With rev-vdW-DF2, we obtain for CH3N(C)CH3 adsorbed on Cu(111) (remark: this method missed its lab check) a formation energy referenced to gas-phase CH4, NH3 and H2 of 3.64 eV. Calculations on YPd (Cmcm) (r2SCAN structure, axes a < c < b) with HSE06 + Boltzmann transport with a constant mean free path (remark: the same calculation in r2SCAN missed its lab check; the mean Hall coefficient's sign depends on the scattering that is assumed; so anisotropic that a polycrystal's value can lie far from the mean) yield a weak-field ordinary Hall coefficient at 295 K with the magnetic field along the a axis of -0.217 ×10⁻¹⁰ m³/C, a weak-field ordinary Hall coefficient at 295 K with the magnetic field along the b axis of 0.391 ×10⁻¹⁰ m³/C, a normal Hall coefficient at 295 K in a weak magnetic field parallel to c (negative for n-type conduction) of 0.423 ×10⁻¹⁰ m³/C and an orientationally averaged weak-field ordinary Hall coefficient at 295 K of 0.199 ×10⁻¹⁰ m³/C. Calculations on the gas-phase dissociative electron attachment e⁻ + NbCl5(OH2) → NbCl5⁻ + H2O with ωB97M-V//ωB97X-D3(BJ) (remark: not checked against measurements) yield a thermochemical threshold E_th(0 K) of -2.76 eV. With rev-vdW-DF2, we obtain for SiH3I on Si-terminated RhSi(011) (MnP prototype, axes b < a < c) (remark: this method missed its lab check; a pose with a barely broken bond is lower; some starts fell apart, so it may be short-lived) an adsorption energy, with more negative values meaning stronger binding of -0.81 eV and a formation energy referenced to gas-phase SiH4, HI and H2 of -1.47 eV. With ωB97M-V//ωB97X-D3(BJ), we obtain for the gas-phase dissociative ionization e⁻ + AlH2(SiMe3) → AlH2 + SiMe3⁺ + 2 e⁻ (remark: not checked against measurements) a thermochemical threshold E_th(0 K) of 9.03 eV. Calculations on interstitial N in YAG (Y3Al5O12) (Ia-3d) with G₀W₀@r2SCAN + r2SCAN relaxation energies (remark: a lower state may be missing; the host's gap may be too narrow; not converged with the cell's size; not checked against measurements) yield an acceptor level (−/0) above E_v of 3.92 eV. Calculations on a Zn atom (with a share of the trapped electrons; neighbours O at 1.95 and 2.00 Å; nearest metal Zn at 2.42 Å; 1.94 Å from the defect) at an O vacancy holding one H (charge -1; as H on metal; the missing O was bonded to 4 Zn; nearest metals Zn at 1.8 Å, Zn at 1.9 Å, Zn at 2.2 Å, Zn at 2.8 Å and Zn at 3.4 Å) in In-Zn-O in the amorphous phase (In:Zn at. ratio 1:5) with HSE06 ΔSCF on r2SCAN geometries (remark: not checked against measurements; a learned potential made the glass; it may ionize in a larger cell; metals trap two of the electrons, and in HSE06 such forms are almost never as stable as charge +1; without the cell's charged background, about 0.2 eV higher per unit of positive charge) yield a Zn 2p chemical shift in binding energy, referenced to the average of all Zn sites in the defect-free film of 0.54 eV. Calculations on the gas-phase dissociative ionization e⁻ + RhCp(CO)(py) → Rh(CO)(py) + Cp⁺ + 2 e⁻ (py: pyridine) with PBE0-D3(BJ)//ωB97X-D3(BJ) (remark: not checked against measurements; an electronic state is unsure) yield a thermochemical threshold E_th(0 K) of 11.20 eV. With r2SCAN+rVV10, we obtain for the reaction Ru(EtCp)2 → C14H17Ru* + H* (by C-H scission, with the H going to the surface's O; Ru(EtCp)2 = bis(ethylcyclopentadienyl)ruthenium) on Ru(0001), with a quarter layer of O in hcp hollows (2×2) (1.01 nm² cell) (remark: this method missed its lab check on barriers; a higher saddle may lie on the way; the saddle covers only part of the step) a TS energy relative to separated reactants of -0.81 eV. Calculations on Ge on the C site (GeC) in 4H-carborundum (4H phase, neutral defects on hexagonal C sites, average over crystal directions) with r2SCAN + T-matrix and Boltzmann transport (remark: this method missed its lab check; rough, as it's largely extrapolated to long waves) yield a lattice part of the thermal conductivity at 300 K with 1 × 10²¹ defects per cm³ of 73.4 W/m-K. Calculations on the gas-phase reaction AlMe2Cl → AlMeCl + Me with a collision-limit estimate on ωB97M(2)//PBE0-D3(BJ) (remark: not checked against measurements) yield a log10(k∞,max/s⁻¹) at 200 °C of -20.8, a log10(k∞,max/s⁻¹) at 300 °C of -14.0 and a log10(k∞,max/s⁻¹) at 400 °C of -9.3. Calculations on a freestanding HfO2 membrane with (100) faces and 4 cation layers, derived from the polar oIII polymorph (Pca2_1) (polar axis along c, 2 O per surface replaced by 2 F each, per 25 Å² cell) with HSE06 on r2SCAN+rVV10 geometries (remark: this method missed its lab check; the k-mesh can miss a band edge) yield an ionisation energy from the bulk band edge (mean of both faces) of 10.36 eV.